Simulation summary

compound	case	functional	remark	energy difference ΔE vs. the polar structure [meV per 10-atom cell]
monolayer AgAlP2S6 in the CuInP2S6 structure	in a form with no polar shift, on the polar form's lattice	r2SCAN+rVV10	not checked against measurements; it has no polar well	-0.01